r²SCAN ΔSCF on r²SCAN+rVV10 geometries run on clean RuAl(110), C atom (bonded to O and Mo; one of 3 alike) of intact adsorbed Mo(CO)6, 1.00 nm⁻² coverage (remark: its lab check passed, but had no case like this; at best metastable, as a reacted form is lower) finished: core-level C 1s binding energy (from the Fermi level, calibrated to one measured line) = 285.90 eV
PBEsol ΔSCF on r²SCAN+rVV10 geometries run on amorphous HfO2 bearing 6.7 OH groups per square nanometer, C atom (in C3H7Cl2Si; bonded to 2 H, C and Si) of reacted Si(nPr)Cl3 (split into C3H7Cl2Si (on O) and Cl (on Hf)), 0.84 nm⁻² coverage (remark: its lab check passed, but had no case like this; one small patch, and a learned potential made the glass; other products may be lower) finished: core-level C 1s binding energy (from the vacuum level of the adsorbate-free surface, calibrated to one measured line) = 288.95 eV
RPBE ΔSCF on r²SCAN+rVV10 geometries run on bare Cu(100) surface, C atom (bonded to 3 H and C) of intact adsorbed EtOH, 0.99 nm⁻² coverage (remark: the hole is probably overscreened in this small cell) finished: core-level C 1s binding energy (from the Fermi level, calibrated to one measured line) = 285.07 eV
HSE06 ΔSCF on r²SCAN+rVV10 geometries run on hydroxylated α-cristobalite SiO2(101) (single silanols, 4.9 OH/nm²), C atom (in C7H19HfN2O; bonded to 3 H and N; 3.9 Å above the adsorbate-free surface's top heavy atom) of the adsorbed product of the step O-Hf(NEtMe)3* + MeOH → O-Hf(NEtMe)2(OMe)* + HNEtMe (earlier: Hf(NEtMe)4 binds at O-H and loses NEtMe as HNEtMe), 0.61 nm⁻² coverage (remark: its lab check passed, but had no case like this; the product may have lower forms) finished: core-level C 1s binding energy (from the vacuum level of the adsorbate-free surface, calibrated to one measured line) = 290.60 eV
RPBE ΔSCF on r²SCAN+rVV10 geometries run on bare Rh(111) surface, C atom (in C2H6N; bonded to 3 H and N; one of 2 alike) of the adsorbed product of the step Hf(NMe2)4 → Hf(NMe2)3* + NMe2*, 1.01 nm⁻² coverage (remark: its lab check passed, but had no case like this; the product may have lower forms) finished: core-level C 1s binding energy (from the Fermi level, calibrated to one measured line) = 285.13 eV
r²SCAN ΔSCF on r²SCAN+rVV10 geometries run on hydroxyl-terminated wurtzite ZnO(0001) with bridging OH at a surface density of 5.6 nm⁻², C atom (in C2H6Al; bonded to 3 H and Al; C-Al 1.96 Å) of reacted AlMe2Cl (split into C2H6Al (on O) and Cl (on Zn)), 0.92 nm⁻² coverage (remark: its lab check passed, but had no case like this; the slab has an unscreened polarization field; the slab's own field lowers the top's lines by roughly 0.2 eV against the substrate's; other products may be lower) finished: core-level C 1s binding energy (from the vacuum level of the adsorbate-free surface, calibrated to one measured line) = 286.30 eV
PBEsol ΔSCF on r²SCAN+rVV10 geometries run on bare Ir(111) surface, C atom (bonded to 3 H and C; C-C 1.52 Å) of intact adsorbed Ru(EtCp)2, 0.98 nm⁻² coverage (remark: its lab check passed, but had no case like this; partly dissociated, with a bond stretched by over 18%; at best metastable, as a reacted form is lower; the hole is probably overscreened in this small cell) finished: core-level C 1s binding energy (from the Fermi level, calibrated to one measured line) = 284.58 eV
PBEsol ΔSCF on r²SCAN+rVV10 geometries run on bare Si(100), with buckled dimers (p(2×2)), C atom (in C6H7; bonded to 3 H and C) of reacted Pt(MeCp)Me3 (split into C8H13Pt (on Si) and CH3 (on Si)), coverage 0.85 per nm² (remark: its lab check passed, but had no case like this; other products may be lower) finished: core-level C 1s binding energy (from the vacuum level of the adsorbate-free surface, calibrated to one measured line) = 289.98 eV
PBEsol ΔSCF on r²SCAN+rVV10 geometries run on bare NiSi(010), in the setting Pnma, whose b is the shortest axis, C atom (bonded to 2 H, C and Ga, and to Ni of the surface) of intact adsorbed GaEt3, coverage 0.89 per nm² (remark: its lab check passed, but had no case like this; the thin slab distorts; the surface is metastable, as it has a lower form; partly dissociated, with a bond stretched by over 18%; at best metastable, as a reacted form is lower) finished: core-level C 1s binding energy (from the Fermi level, calibrated to one measured line) = 283.62 eV
RPBE ΔSCF on r²SCAN+rVV10 geometries run on gaseous 1-dimethylamino-2-propanol (Hdmap), C atom (bonded to H, O and 2 C), molecule in vacuo finished: core-level C 1s binding energy (from the vacuum level, calibrated to one measured line) = 291.78 eV, core-level C 1s binding-energy shift (relative to C bonded to 4 H in gaseous CH4) = 0.94 eV
PBEsol ΔSCF on r²SCAN+rVV10 geometries run on bare Mo(110) surface, C atom (bonded to H and 2 C, and to Mo of the surface; C-C 1.43 to 1.45 Å, C-surface Mo 2.53 Å) of intact adsorbed pyridine, 0.89 nm⁻² coverage (remark: its lab check passed, but had no case like this) finished: core-level C 1s binding energy (from the Fermi level, calibrated to one measured line) = 284.65 eV
r²SCAN ΔSCF on r²SCAN+rVV10 geometries run on bare amorphous InGaZnO4, C atom (bonded to 2 O, and to O of the surface) of intact adsorbed CO2, coverage 0.86 per nm² (remark: its lab check passed, but had no case like this; one small patch, and a learned potential made the glass; a bond of the surface opens; less sure, as electrons probably drifted into a level that the hole pulls down) finished: core-level C 1s binding energy (from the vacuum level of the adsorbate-free surface, calibrated to one measured line) = 295.65 eV
RPBE ΔSCF on r²SCAN+rVV10 geometries run on Ru(0001) slab with an ordered (2×2) overlayer of O adatoms in threefold hcp positions (¼ monolayer), C atom (in C14H17Ru; bonded to 3 C and Ru; one of 2 alike) of the adsorbed product of the step Ru(EtCp)2 → C14H17Ru* + H* (Ru(EtCp)2 dissociates at a C-H bond of an ethyl's CH3), 0.99 nm⁻² coverage (remark: its lab check passed, but had no case like this; the product may have lower forms; the hole is probably overscreened in this small cell) finished: core-level C 1s binding energy (from the Fermi level, calibrated to one measured line) = 284.79 eV
r²SCAN ΔSCF on r²SCAN+rVV10 geometries run on bare W(110), C atom (bonded to 3 H and N; one of 2 alike) of intact adsorbed 1,3-dimethylimidazol-2-ylidene, coverage 0.88 per nm² (remark: its lab check passed, but had no case like this) finished: core-level C 1s binding energy (from the Fermi level, calibrated to one measured line) = 286.09 eV
r²SCAN ΔSCF on r²SCAN+rVV10 geometries run on hydroxylated monoclinic ZrO2(-111) surface (4.5 bridging OH/nm²), C atom (bonded to 3 H and Si; one of 2 alike) of intact adsorbed SiMe2(NMe2)2, 0.75 nm⁻² coverage (remark: its lab check passed, but had no case like this; a bond of the surface opens) finished: core-level C 1s binding energy (from the vacuum level of the adsorbate-free surface, calibrated to one measured line) = 289.57 eV
r²SCAN ΔSCF on r²SCAN+rVV10 geometries run on gaseous 1,3-dimethylimidazol-2-ylidene (IMe), C atom (bonded to 2 N), molecule in vacuo finished: core-level C 1s binding energy (from the vacuum level, calibrated to one measured line) = 290.05 eV, core-level C 1s binding-energy shift (relative to C bonded to 4 H in gaseous CH4) = -0.79 eV, initial-state part of the C 1s shift (relative to C bonded to 4 H in gaseous CH4) = 0.66 eV, final-state (screening) part of the C 1s shift (relative to C bonded to 4 H in gaseous CH4) = -1.45 eV
r²SCAN ΔSCF on r²SCAN+rVV10 geometries run on clean Ge(100)-p(2×2) with buckled dimers, C atom (bonded to H, N and C; one of 2 alike) of intact adsorbed pyridine, 0.78 nm⁻² coverage (remark: less sure, as electrons probably drifted into a level that the hole pulls down) finished: core-level C 1s binding energy (from the vacuum level of the adsorbate-free surface, calibrated to one measured line) = 290.63 eV
HSE06 ΔSCF on r²SCAN+rVV10 geometries run on β-Si3N4(0001) with 6.0 NH2 and 6.0 NH per nm², C atom (in C5HF6O2, which has no bond to the surface; bonded to O and 2 C; one of 2 alike) of reacted hexafluoroacetylacetone (enol) (split into C5HF6O2 (with no bond to the surface) and H (on N)), coverage 0.67 per nm² (remark: its lab check passed, but had no case like this; other products may be lower; less sure, as electrons probably drifted into a level that the hole pulls down) finished: core-level C 1s binding energy (from the vacuum level of the adsorbate-free surface, calibrated to one measured line) = 291.21 eV
PBEsol ΔSCF on r²SCAN+rVV10 geometries run on bare Co(0001) surface, C atom (in C7H10Pt; bonded to H and 2 C; one of 2 alike) of reacted Pt(MeCp)Me3 (split into C7H10Pt (on Co) and 2 × CH3 (on Co)), 1.19 nm⁻² coverage (remark: its lab check passed, but had no case like this; other products may be lower) finished: core-level C 1s binding energy (from the Fermi level, calibrated to one measured line) = 283.78 eV
r²SCAN ΔSCF on r²SCAN+rVV10 geometries run on gaseous tetraisopropoxotitanium (Ti(OiPr)4), C atom (bonded to 3 H and C; one of 8 alike), molecule in vacuo finished: core-level C 1s binding energy (from the vacuum level, calibrated to one measured line) = 290.14 eV, core-level C 1s binding-energy shift (relative to C bonded to 4 H in gaseous CH4) = -0.70 eV, initial-state part of the C 1s shift (relative to C bonded to 4 H in gaseous CH4) = 0.18 eV, final-state (screening) part of the C 1s shift (relative to C bonded to 4 H in gaseous CH4) = -0.88 eV
HSE06 ΔSCF on r²SCAN+rVV10 geometries run on gaseous 1-methoxy-2-methyl-2-propanol (Hmmp), C atom (bonded to 3 H and O), molecule in vacuo finished: core-level C 1s binding energy (from the vacuum level, calibrated to one measured line) = 292.34 eV, core-level C 1s binding-energy shift (relative to C bonded to 4 H in gaseous CH4) = 1.50 eV
HSE06 ΔSCF on r²SCAN+rVV10 geometries run on hydroxylated α-Al2O3(0001) termination with 15.3 μ-OH/nm², C atom (bonded to 2 H, C and Al; one of 3 alike) of intact adsorbed AlEt3, 0.73 nm⁻² coverage (remark: its lab check passed, but had no case like this) finished: core-level C 1s binding energy (from the vacuum level of the adsorbate-free surface, calibrated to one measured line) = 287.57 eV
PBEsol ΔSCF on r²SCAN+rVV10 geometries run on gaseous (allyl)(cyclopentadienyl)palladium (PdCp(allyl)), C atom (bonded to H, 2 C and Pd; C-C 1.40 to 1.44 Å, C-Pd 2.41 Å; one of 5 alike), molecule in vacuo (remark: its lab check passed, but lacked some of these elements) finished: core-level C 1s binding energy (from the vacuum level, calibrated to one measured line) = 289.83 eV, core-level C 1s binding-energy shift (relative to C bonded to 4 H in gaseous CH4) = -1.01 eV
RPBE ΔSCF on r²SCAN+rVV10 geometries run on clean CoSi2(111) with the surface stacking sequence Si/Co/Si, C atom (in C4H10AlO; bonded to H, O and 2 C) of reacted AlMe2(OiPr) (split into C4H10AlO (on Co and Si) and CH3 (on Si)), 0.91 nm⁻² coverage (remark: its lab check passed, but had no case like this; other products may be lower) finished: core-level C 1s binding energy (from the Fermi level, calibrated to one measured line) = 286.42 eV